Crystal	Symmetry	Case	Functional	Result
L21 ScPd2Ga(110) surface	-	20.0 Å thick	r2SCAN-L	work function 3.91 eV
orthorhombic PbTi2O5(100) surface	Pmmn, orthorhombic	9.3 Å thick	r2SCAN meta-GGA	surface energy 0.82 J/m²
tetragonal Mn2Al(110) surface	I4/mmm, tetragonal	9.7 Å thick	HSE06 hybrid DFT	density of states within about 0.2 eV of the Fermi level 0.288 states/eV per atom
Sr2Ca3LaTe6	C2/m	Ba substituting for Sr, 1 in 6	r2SCAN meta-GGA	substitution energy 0.00 eV